Computed values

According to r²SCAN+rVV10, PtBr4 [P2/c, No. 13] has an energy separation between the two highest valence bands of 0.16 eV.